Q: What does PET-MAD-S 1.6 (machine-learned potential) give for Rb2NbSeCl5 (I4mm)?
A: The elastic constant C44 is 10.09 GPa, the νH is 0.278, the longitudinal sound speed in the polycrystalline material is 2.765 km/s, the polycrystalline transverse sound velocity is 1.533 km/s and the Debye temperature from elastic constants is 165.2 K.

Q: What does N12 give for ordered Ga₀.₄Al₀.₆P (Cm, No. 8) (uniaxial strain ε = +1.5% along [100])?
A: The median energy of optical excitations is 4.744 eV.

Q: What does SevenNet-0 (machine-learned potential) give for ordered Hf₀.₂Ti₀.₈N (I4/mmm, No. 139)?
A: The formation energy per atom is -1.79 eV atom⁻¹.

Task: estimate the r2SCAN result for Ca₂ScAuS₆ (Fm-3m, No. 225).
Answer: average volume per atom 22.7 Å^3/atom

Q: What does SevenNet-l3i5 (machine-learned potential) give for V₂MoCrN₄ (P-6m2, No. 187)?
A: The average volume per atom is 9.1 Å^3/atom.

Task: estimate the r2SCAN result for K₂Ge₂H₄ICl (Pm, No. 6).
Answer: average volume per atom 23.7 Å^3/atom

Q: What does BEEF-vdW give for SrNi₂Sb₂ (I4/mmm, No. 139)?
A: The average volume per atom is 22.1 Å^3/atom.

Task: estimate the PET-OMat-S (machine-learned potential) result for Mg₂Hg₅Se₂Te₅ (R3m, No. 160).
Answer: average volume per atom 34.2 Å^3/atom